| crystal | system | functional | remark | result |
|---|---|---|---|---|
| clean CoSi₂(111) (Si-Co-Si trilayer at the surface) after uptake of 16.4 S/nm² | removal of one surface atom as SiS(g), surface area of 1.10 nm² per cell | r2SCAN+rVV10 | not checked against measurements; a rebuilt layer, which a real surface needn't reach; an upper bound; may include the layer's own relaxation | removal energy (at the easiest site found, with any ligands taken from the surface) 3.73 eV |
| α-germanium | Na_Ge center, relaxed off-site Na, interstitial–vacancy-like configuration, defect charge -3, excluding scattering by free electrons and holes | HSE06 (partly with r2SCAN force constants) + T-matrix and Boltzmann transport | the same calculation in r2SCAN missed its lab check on dopants that give free carriers; rough, as it's largely extrapolated to long waves; from a small supercell, whose images affect the defect strongly; rough, as an atom is too loosely held to be harmonic | lattice thermal conductivity at 300 K (1e21 defects/cm³) 8.60 W/(m K) |